DD-PBE0 on HSE06 geometries run on hexagonal BN, substitutional C on the N site neighboring substitutional C on the B site (C_N–C_B), measured host lattice constants, roughly C2v-symmetric defect with q = -1 and spin quantum number 1/2 finished: total spin population on the B atoms = 0.49 electrons, total spin population on the C atoms = 0.44 electrons, total spin population on the N atoms = 0.07 electrons